Computed values

Within r²SCAN, orthorhombic Rb₂GaB₅O₁₀·4H₂O [C222₁] is found to have a H 1s PDOS per atom integrated over occupied states of 0.4, a hydrogen 1s band centre (filled states only, valence band top at zero) of -5.83 eV, a B 2p PDOS per atom integrated over occupied states of 1.1, a boron 2p band centre (filled states only, valence band top at zero) of -4.37 eV, an O 2p PDOS per atom integrated over occupied states of 5.0 and an oxygen 2p band centre (filled states only, valence band top at zero) of -2.56 eV.